{"compound": "Ba₂AlTaO₆", "space_group": "Fm3̄m", "method": "r²SCAN", "density [g/cm^3]": 7.58, "E_hull (compound itself excluded from the hull) [meV atom⁻¹]": 0, "cohesive energy (E_coh) [eV atom⁻¹]": 6.57}
{"compound": "CoRu2Zn", "space_group": "P-6m2", "method": "r²SCAN", "density [g/cm^3]": 10.48, "E_hull (compound itself excluded from the hull) [meV atom⁻¹]": 197, "cohesive energy (E_coh) [eV atom⁻¹]": 4.56, "Fermi-level density of states [per eV per atom]": 0.76}
{"compound": "Zr₂Co", "space_group": "I4/mcm", "method": "r²SCAN", "density [g/cm^3]": 7.18, "E_hull (compound itself excluded from the hull) [meV atom⁻¹]": 49, "cohesive energy (E_coh) [eV atom⁻¹]": 5.52, "Fermi-level density of states [per eV per atom]": 0.84}
{"compound": "KTi₃Mo₁₀S₂₆", "space_group": "P6̄", "method": "r²SCAN", "density [g/cm^3]": 3.30, "E_hull (compound itself excluded from the hull) [meV atom⁻¹]": 77, "cohesive energy (E_coh) [eV atom⁻¹]": 4.76, "Fermi-level density of states [per eV per atom]": 0.16}
{"compound": "Sc₂Zr₃In₁₀Pb₅", "space_group": "F222", "method": "r²SCAN", "density [g/cm^3]": 8.86, "E_hull (compound itself excluded from the hull) [meV atom⁻¹]": 100, "cohesive energy (E_coh) [eV atom⁻¹]": 3.38, "Fermi-level density of states [per eV per atom]": 0.38}
{"compound": "ThPd₂Si₂", "space_group": "I4/mmm", "method": "r²SCAN", "density [g/cm^3]": 9.32, "E_hull (compound itself excluded from the hull) [meV atom⁻¹]": -78, "cohesive energy (E_coh) [eV atom⁻¹]": 5.66, "Fermi-level density of states [per eV per atom]": 0.42}
{"compound": "AlSbO₃", "space_group": "R3̄", "method": "r²SCAN+rVV10", "density [g/cm^3]": 4.70, "E_hull (compound itself excluded from the hull) [meV atom⁻¹]": 1, "cohesive energy (E_coh) [eV atom⁻¹]": 5.43}
{"compound": "BiTe", "space_group": "R-3m", "method": "r²SCAN", "density [g/cm^3]": 7.77, "E_hull (compound itself excluded from the hull) [meV atom⁻¹]": 52, "cohesive energy (E_coh) [eV atom⁻¹]": 2.45, "Fermi-level density of states [per eV per atom]": 0.34, "lab value": "BiTe (tsumoite, P-3m1): density = 8.23 g/cm³"}